First-principles data

Calculations on a single Co adatom at a densely packed step edge of Cu(100) with DFT (PBEsol) (remark: the same calculation in r2SCAN+rVV10 missed its lab check on barriers) yield a hopping barrier on the upper terrace of 0.763 eV, a hopping barrier along the step's foot of 0.450 eV, a barrier for descending the step by a hop, from its upper edge of 1.174 eV, a Ehrlich-Schwoebel barrier by a hop (descent saddle less terrace saddle) of 0.479 eV, a barrier for descending the step by exchange, from its upper edge of 0.500 eV and a Ehrlich-Schwoebel barrier by exchange (descent saddle less terrace saddle) of -0.195 eV.
With DFT (PBEsol), we obtain for one adsorbed Mo atom at a step along the close-packed direction of Mo(110) with an alternating Mo–Sn edge (remark: the same calculation in r2SCAN+rVV10 missed its lab check on barriers; the adatom is metastable, as it's lower once it enters or rearranges the surface; the added element's arrangement is assumed) a hopping barrier on the upper terrace of 0.597 eV, a hopping barrier along the step's foot of 0.829 eV, a barrier for descending the step by a hop, from its upper edge of 2.263 eV, a Ehrlich-Schwoebel barrier by a hop (descent saddle less terrace saddle) of 2.303 eV, a barrier for descending the step by exchange, from its upper edge of 0.686 eV and a Ehrlich-Schwoebel barrier by exchange (descent saddle less terrace saddle) of 0.726 eV.
With RPBE, we obtain for an isolated Rh adatom at an W-alloyed B-type step edge on Rh(111) (W in alternate edge sites) (remark: the same calculation in r2SCAN+rVV10 missed its lab check on barriers; the added element's arrangement is assumed) a hopping barrier on the upper terrace of 0.281 eV, a hopping barrier along the step's foot of 1.044 eV, a barrier for descending the step by a hop, from its upper edge of 0.258 eV, a Ehrlich-Schwoebel barrier by a hop (descent saddle less terrace saddle) of -0.723 eV, a barrier for descending the step by exchange, from its upper edge of 0.641 eV and a Ehrlich-Schwoebel barrier by exchange (descent saddle less terrace saddle) of -0.340 eV.
With r2SCAN+rVV10, we obtain for an isolated Cu adatom at the A step of stepped Ru(0001) (square microfacet) (remark: this method missed its lab check on barriers; the slab's magnetism may be an artefact) a hopping barrier on the upper terrace of 0.125 eV, a hopping barrier along the step's foot of 0.538 eV, a barrier for descending the step by a hop, from its upper edge of 0.458 eV and a Ehrlich-Schwoebel barrier by a hop (descent saddle less terrace saddle) of 0.422 eV.